First-principles data

- Ta3NbC4 (P-6m2), neutral Nb vacancy, 32-atom cell: r2SCAN mean outward relaxation of the nearest neighbours around the defect 0.039 Å, maximum host-atom displacement 0.097 Å
- PbSi4C5 (R3m, rhombohedral), neutral Si monovacancy (VSi) (site 2 of 4), 30-atom supercell: PBE mean outward relaxation of the nearest neighbours around the defect 0.322 Å, maximum host-atom displacement 0.372 Å
- Ga4Al2P5Sb (P1, triclinic), neutral P monovacancy (VP) (site 4 of 5), 24-atom supercell: PBEsol mean outward relaxation of the nearest neighbours around the defect -0.103 Å, maximum host-atom displacement 0.608 Å
- magnesium cadmium zinc oxide MgCd2Zn3O6 (Cm, monoclinic), neutral antisite Cd on the Zn sublattice (CdZn) (site 1 of 3), 36-atom supercell: r2SCAN mean outward relaxation of the nearest neighbours around the defect 0.182 Å, maximum host-atom displacement 0.199 Å
- ordered Sn0.25Ge0.5Si0.25O2 (P2, monoclinic), neutral O monovacancy (VO) (site 3 of 4), 24-atom supercell: PBEsol mean outward relaxation of the nearest neighbours around the defect -0.105 Å, maximum host-atom displacement 0.456 Å
- SnGeSiN4 (Pm), neutral Ge-on-Sn antisite (site 1 of 2), 28-atom cell: PBEsol mean outward relaxation of the nearest neighbours around the defect -0.167 Å, maximum host-atom displacement 0.264 Å
- rutile-type IrO2, neutral Ir monovacancy (VIr), 24-atom supercell: PBEsol mean outward relaxation of the nearest neighbours around the defect 0.100 Å, maximum host-atom displacement 0.139 Å
- tantalum tin selenide TaSnSe4 (P-3m1, trigonal), neutral antisite Sn on the Se sublattice (SnSe) (next to 3 Ta), 24-atom supercell: PBE+D3(BJ) mean outward relaxation of the nearest neighbours around the defect 0.070 Å, maximum host-atom displacement 0.148 Å
- 2H-WTe2 (P63/mmc, hexagonal), neutral antisite W on the Te sublattice (WTe), biaxially strained by -1.5% in the (0001) plane, cell of 24 atoms: rev-vdW-DF2 mean outward relaxation of the nearest neighbours around the defect -0.255 Å, maximum host-atom displacement 0.264 Å
- BiSbSTe2 (R3m, rhombohedral), neutral antisite Sb on the S sublattice (SbS), 35-atom supercell: PBE+D3(BJ) mean outward relaxation of the nearest neighbours around the defect 0.098 Å, maximum host-atom displacement 0.155 Å
- magnesium zinc oxide MgZn2O3 (Cm, monoclinic), neutral antisite Zn on the Mg sublattice (ZnMg) (site 2 of 2), 36-atom supercell: PBE mean outward relaxation of the nearest neighbours around the defect 0.015 Å, maximum host-atom displacement 0.025 Å
- GaAl3O6 (Cm), neutral Al vacancy (site 1 of 3), 30-atom cell: PBE mean outward relaxation of the nearest neighbours around the defect 0.163 Å, maximum host-atom displacement 0.194 Å
- ordered In0.5Al0.5P0.75As0.25 (Amm2, orthorhombic), neutral antisite In on the Al sublattice (InAl) (next to 4 P), 32-atom supercell: PBE mean outward relaxation of the nearest neighbours around the defect 0.147 Å, maximum host-atom displacement 0.157 Å
- ordered Si0.5Ge0.5 (Cm, monoclinic), neutral Ge monovacancy (VGe) (next to 1 Ge and 3 Si), 36-atom supercell: PBE mean outward relaxation of the nearest neighbours around the defect -0.190 Å, maximum host-atom displacement 0.279 Å
- PbSnSeTe (R3m, rhombohedral), neutral Sn monovacancy (VSn), 28-atom supercell: PBE mean outward relaxation of the nearest neighbours around the defect 0.060 Å, maximum host-atom displacement 0.165 Å
- scandium niobium boride ScNbB2 (Pmc21, orthorhombic), neutral Sc monovacancy (VSc), 32-atom supercell: PBE mean outward relaxation of the nearest neighbours around the defect 0.026 Å, maximum host-atom displacement 0.095 Å
- NiS (P42/mmc), neutral Ni vacancy, 32-atom cell: PBEsol mean outward relaxation of the nearest neighbours around the defect 0.020 Å, maximum host-atom displacement 0.162 Å
- magnesium zinc oxide Mg2ZnO3 (Immm, orthorhombic), neutral Zn monovacancy (VZn), 30-atom supercell: PBE mean outward relaxation of the nearest neighbours around the defect 0.118 Å, maximum host-atom displacement 0.155 Å
- Pb3GeSi3C5 (P3m1), neutral Ge-on-Pb antisite (site 2 of 3), 36-atom cell: PBE mean outward relaxation of the nearest neighbours around the defect -0.224 Å, maximum host-atom displacement 0.276 Å
- ordered BaZr0.5Ti0.5O3 (Fm-3m, cubic), neutral O monovacancy (VO), 40-atom supercell: PBEsol mean outward relaxation of the nearest neighbours around the defect 0.083 Å, maximum host-atom displacement 0.098 Å
- MnFe2Ni5 (C222), neutral Ni vacancy (site 1 of 4), 32-atom cell: PBEsol mean outward relaxation of the nearest neighbours around the defect -0.026 Å, maximum host-atom displacement 0.105 Å
- NaAg3Cl2Br2 (P4mm, tetragonal), neutral Cl monovacancy (VCl) (next to 5 Ag and 1 Na), 32-atom supercell: PBE mean outward relaxation of the nearest neighbours around the defect -0.559 Å, maximum host-atom displacement 1.160 Å
- cadmium indium aluminum oxide CdInAlO4 (Cm, monoclinic), neutral antisite Al on the In sublattice (AlIn), (11-20) biaxial strain ε = -1.6% (indexed on the ordered crystal's axes), 28 atoms per cell: PBEsol mean outward relaxation of the nearest neighbours around the defect -0.179 Å, maximum host-atom displacement 0.208 Å
- ScIn3N4 (P4/mmm), neutral In-on-Sc antisite, under -3% of biaxial strain in the (001) plane, 32-atom cell: PBEsol mean outward relaxation of the nearest neighbours around the defect 0.035 Å, maximum host-atom displacement 0.052 Å
- ordered Hf0.5Zr0.5SiO4 (I-4m2, tetragonal), neutral Si monovacancy (VSi) (site 1 of 2), 36-atom supercell: PBE mean outward relaxation of the nearest neighbours around the defect 0.073 Å, maximum host-atom displacement 0.111 Å
- ordered Ba0.5Sr0.5Hf0.5Ti0.5O3 (F-43m, cubic), neutral antisite Sr on the Hf sublattice (SrHf), 40-atom supercell: PBE mean outward relaxation of the nearest neighbours around the defect 0.184 Å, maximum host-atom displacement 0.639 Å
- zinc tin nitride ZnSnN2 (P-6m2, hexagonal), neutral N monovacancy (VN) (next to 3 Sn and 2 Zn), 32-atom supercell: PBE mean outward relaxation of the nearest neighbours around the defect -0.031 Å, maximum host-atom displacement 0.097 Å
- rhenium carbide Re2C (P63/mmc, hexagonal), neutral Re monovacancy (VRe), 24-atom supercell: r2SCAN mean outward relaxation of the nearest neighbours around the defect 0.018 Å, maximum host-atom displacement 0.116 Å
- In2GaAs2Sb (Cm, monoclinic), neutral Ga monovacancy (VGa), 30-atom supercell: PBE mean outward relaxation of the nearest neighbours around the defect -0.349 Å, maximum host-atom displacement 0.408 Å
- hcp Cu, neutral vacancy (VCu), 36-atom supercell: PBE mean outward relaxation of the nearest neighbours around the defect -0.026 Å, maximum host-atom displacement 0.030 Å
- ordered WSe0.25S1.75 (Cm, monoclinic), neutral S monovacancy (VS) (site 3 of 7), 24-atom supercell: r2SCAN+D3(BJ) mean outward relaxation of the nearest neighbours around the defect -0.042 Å, maximum host-atom displacement 0.049 Å
- Mg3H2Cl4 (I4/mmm, tetragonal), neutral Mg monovacancy (VMg) (6-fold site), 36-atom supercell: PBEsol mean outward relaxation of the nearest neighbours around the defect -0.304 Å, maximum host-atom displacement 0.304 Å